r2SCAN run on Mn4Al3 (C2/m) finished: elastic tensor component C11 = 186 GPa, elastic tensor component C12 = 53.1 GPa, elastic tensor component C13 = 19.8 GPa, elastic tensor component C22 = 88.0 GPa, elastic tensor component C23 = 59.8 GPa, elastic tensor component C33 = 151 GPa
r2SCAN+U run on Cr(BF4)F (C2/c) finished: elastic tensor component C46 = -0.2 GPa
r2SCAN run on MnAuSe4 (P2/m) finished: elastic tensor component C44 = 26.2 GPa, elastic tensor component C55 = 23.7 GPa, elastic tensor component C66 = 18.3 GPa, elastic tensor component C15 = 2.7 GPa, elastic tensor component C25 = -17.0 GPa, elastic tensor component C35 = -4.3 GPa
r2SCAN+rVV10 run on CdInSbS (R3m) finished: elastic tensor component C11 = 82.1 GPa, elastic tensor component C12 = 35.9 GPa, elastic tensor component C13 = 32.1 GPa, elastic tensor component C33 = 86.6 GPa, elastic tensor component C44 = 15.9 GPa, elastic tensor component C14 = -7.6 GPa
r2SCAN+rVV10 run on HfSiTe4 (Cmc2_1) finished: elastic tensor component C44 = 22.4 GPa, elastic tensor component C55 = 25.0 GPa, elastic tensor component C66 = 14.6 GPa
r2SCAN+U run on Na2NiSi4O10 (P-1) finished: elastic tensor component C11 = 175 GPa, elastic tensor component C12 = 30.8 GPa, elastic tensor component C13 = 34.3 GPa, elastic tensor component C22 = 62.7 GPa, elastic tensor component C23 = 38.5 GPa, elastic tensor component C33 = 178 GPa
r2SCAN run on MgCu4Si2 (R-3m) finished: elastic tensor component C11 = 238 GPa, elastic tensor component C12 = 87.8 GPa, elastic tensor component C13 = 50.4 GPa, elastic tensor component C33 = 127 GPa, elastic tensor component C44 = 15.1 GPa, elastic tensor component C14 = -9.3 GPa
r2SCAN run on Zn3BeO4 (Pmn2_1) finished: elastic tensor component C11 = 243 GPa, elastic tensor component C12 = 129 GPa, elastic tensor component C13 = 114 GPa, elastic tensor component C22 = 249 GPa, elastic tensor component C23 = 115 GPa, elastic tensor component C33 = 283 GPa
r2SCAN run on Pr3AsS5Cl2 (Cc) finished: elastic tensor component C44 = 30.7 GPa, elastic tensor component C55 = 26.5 GPa, elastic tensor component C66 = 16.7 GPa, elastic tensor component C15 = 0.6 GPa, elastic tensor component C25 = -4.0 GPa, elastic tensor component C35 = 4.1 GPa
r2SCAN run on PtSiSb (P2_1/c) finished: elastic tensor component C46 = -25.6 GPa
r2SCAN+U run on Ni5Cr(PO4)6 (R3) finished: elastic tensor component C11 = 183 GPa, elastic tensor component C12 = 74.1 GPa, elastic tensor component C13 = 71.8 GPa, elastic tensor component C33 = 190 GPa, elastic tensor component C44 = 43.8 GPa, elastic tensor component C14 = 0.2 GPa
r2SCAN run on Sm2MgGe2 (P4/mbm) finished: elastic tensor component C11 = 123 GPa, elastic tensor component C12 = 43.2 GPa, elastic tensor component C13 = 51.7 GPa, elastic tensor component C33 = 135 GPa, elastic tensor component C44 = 77.4 GPa, elastic tensor component C66 = 66.2 GPa
r2SCAN run on AuGe12Si16P3 (P1) finished: elastic tensor component C24 = 6.3 GPa, elastic tensor component C25 = -5.9 GPa, elastic tensor component C26 = -0.3 GPa, elastic tensor component C34 = -4.7 GPa, elastic tensor component C35 = 8.7 GPa, elastic tensor component C36 = 11.3 GPa
r2SCAN run on La2MgAg4Zn3 (P-4m2) finished: elastic tensor component C11 = 79.8 GPa, elastic tensor component C12 = 58.8 GPa, elastic tensor component C13 = 63.6 GPa, elastic tensor component C33 = 90.6 GPa, elastic tensor component C44 = 26.9 GPa, elastic tensor component C66 = 11.5 GPa
r2SCAN run on L12 Pt3Ag (Pm-3m) finished: elastic tensor component C11 = 278 GPa, elastic tensor component C12 = 195 GPa, elastic tensor component C44 = 85.8 GPa
r2SCAN+rVV10 run on ordered FeTe0.75S0.25 (P4mm) finished: elastic tensor component C11 = 68.3 GPa, elastic tensor component C12 = 20.0 GPa, elastic tensor component C13 = 12.3 GPa, elastic tensor component C33 = 29.9 GPa, elastic tensor component C44 = 13.5 GPa, elastic tensor component C66 = 34.0 GPa